Calculated properties

Si(111), with one H on each top Si atom, after 7.8 exchanges per nm² of H for F, one impact of a neutral 25 eV Ar atom, incident along the normal, on a line that passes 1.72 Å from F 1.6 Å above the top and 1.72 Å from Si at the top, slab at 0 K
functional: r2SCAN molecular dynamics
remark: one trajectory, not a mean
shortest distance reached between the projectile and any fluorine atom: 1.96 Å
shortest distance reached between the projectile and any silicon atom: 1.61 Å
max. recoil KE of any Si slab atom: 7.77 eV
max. recoil KE of any F slab atom: 2.04 eV